[DFT (r2SCAN)] K4TeO5 (I4): density ρ = 3.38 g/cm³, formation energy ΔEcp relative to the most competing phases = -60 meV atom⁻¹, atomization energy per atom = 3.59 eV per atom
[r2SCAN+U+rVV10] rhodium(III) bromide (RhBr₃) (Pnma, no. 62): formation energy per atom = -0.5 eV per atom [experimental value: RhBr3 (C2/m): formation enthalpy = -209.3 kJ/mol (298 K)]
[Boltzmann equation in r2SCAN, with Be's mass set to 40] B3 beryllium telluride, temperature: 300, mass of: Be, mass: 40.0: wave-like tunneling fraction of the lattice thermal conductivity at 300 K from the Boltzmann transport equation in r2SCAN with the mass of one element altered = 0.34 %, four-phonon contribution to the total scattering rate of heat-carrying phonons at 300 K with one element's mass modified (BTE, r2SCAN) = 9.6 %, Λ50 at 300 K (phonon BTE, r2SCAN, mass of one element changed) = 231.8 nm, r2SCAN phonon thermal conductivity in the a direction at 300 K from Boltzmann transport theory with one element's mass artificially altered = 47.64 W m-1 K-1, b-axis lattice thermal conductivity at 300 K (BTE, r2SCAN) with the atomic mass of one element changed = 47.64 W m-1 K-1, c-axis lattice thermal conductivity at 300 K from the Boltzmann transport equation in r2SCAN with the atomic mass of one element altered = 47.64 W m-1 K-1
[TASK] wurtz-stannite Ag₂CdGeS₄: computed Eg^dir − Eg (TASK) = 0.00 eV
[DFT (r2SCAN)] Mg₄ZnO₅ (C2/m, no. 12): bulk modulus B = 171 GPa
[Boltzmann equation in PET-MAD, on a structure that the potential relaxed and DFT didn't] ZrTe₄ (P4/mcc, no. 124), temperature: 300 (remark: without scattering by electrons; metallic, and in good metals electrons carry most of the heat; the lattice part leaves out scattering by electrons, so may be too high): orientationally averaged κph at T = 300 K from the BTE with MLIP force constants = 4.23 W m-1 K-1, highest principal lattice thermal conductivity at 300 K from the Peierls–Boltzmann equation with a machine-learned force field = 5.78 W m-1 K-1, min. principal κL (300 K, BTE, MLIP) = 3.46 W m-1 K-1, ratio of maximum to minimum directional lattice thermal conductivity at 300 K from the Boltzmann transport equation with a machine learning interatomic potential = 1.67, average isotopically pure lattice thermal conductivity at 300 K (BTE, machine-learning potential) = 4.30 W m-1 K-1, κL along a at 300 K (MLIP, BTE) = 3.46 W m-1 K-1
[DFT (r2SCAN)] Mg2ZnTe3 (Cc): computed Kane parameter Ep for the transition across the lowest direct bandgap = 12.68 eV
[r2SCAN+rVV10] Ba₃MgTl (Cmcm, no. 63): total magnetic moment per atom = 0.0 Bohr magnetons per atom
[r2SCAN+rVV10, harmonic] ThOSe (P4/nmm): r2SCAN frequency of the softest cell-doubling mode (imaginary shown as negative) = 48 cm⁻¹, ω_max(Γ) (r2SCAN, no LO-TO splitting) = 450 cm⁻¹, r2SCAN frequency of the lowest optical mode at Γ (negative values denote imaginary frequencies) = 91 cm⁻¹, r²SCAN mean phonon frequency = 214 cm⁻¹, ZPVE (r²SCAN) = 39.8 meV atom⁻¹, ratio of upper to lower edge energy of the lowest-energy phonon gap with the r2SCAN meta-GGA (taken as 1 if gapless) = 1.29
[hybrid DFT (HSE06)] YZr4O9 (P1): computed direct gap Eg^dir = 1.07 eV
[a photodiode's simulation (drift-diffusion, with HSE06's gap and AMSET on r2SCAN's bands)] Ba₃Sb₂S₇ (C2/c, no. 15), wavelength: 200, thickness: 2000, diameter: 50, bias: 3, gap: HSE06, bands: semilocal: photodiode 3 dB bandwidth = 0.27 GHz, quantum efficiency at a wavelength of 200 nm = 100 %, bandwidth-efficiency product (BEP) = 0.27 GHz, saturation current density J_sat = 15.5 A/cm²
[r2SCAN+rVV10] ZnSiBi₂ (I4̄2d, no. 122): width of the energy window where the principal components of Re ε differ in sign = 0.00 eV, C* (CIE L*C*h) = 3, CIE L* = 72, redness (a*) = -3, b* (yellowness/blueness) = 0.0, solar absorption efficiency of a flat surface = 53 %
[Boltzmann equation in r2SCAN+U] ferrous pseudobrookite (iron dititanate) (remark: without scattering by spins): ratio of maximum to minimum directional lattice thermal conductivity at 300 K from the Boltzmann transport equation with r2SCAN+U = 1.12, lowest directional κL at 300 K (r2SCAN+U, phonon BTE) = 7.42 W m-1 K-1, orientation-averaged phonon thermal conductivity at T = 300 K from r²SCAN+U Boltzmann transport calculations = 7.77 W m-1 K-1, average lattice thermal conductivity at 300 K for a grain size of 50 nm (r2SCAN+U) = 4.2 W m-1 K-1
[r2SCAN+rVV10] Rb2TeO4 (P21/c): density ρ = 4.76 g/cm³, formation energy ΔEcp relative to the most competing phases = -44 meV atom⁻¹, atomization energy per atom = 3.80 eV per atom
[strained cells' levels (r2SCAN, without spin-orbit coupling)] TlSeS₂ (P1, no. 1): electron deformation potential = 0.7 eV
[hybrid DFT (HSE06)] Sr₃CaO₄ (Imm2, no. 44): computed direct gap Eg^dir = 4.07 eV